| crystal | symmetry | system | theory | substitution energy [eV] |
|---|---|---|---|---|
| ZrHfSrBaO$_6$ | P4/mmm | Sb$_\text{Zr}$, 1 of 4 replaced | MACE-MPA-0+D3(BJ) (machine-learned potential) | 5.62 |
| NiBe$_4$Si | F$\bar{4}$3m | As$_\text{Si}$, 1 of 8 replaced | PET-MAD-S 1.6 (machine-learned potential) | 1.42 |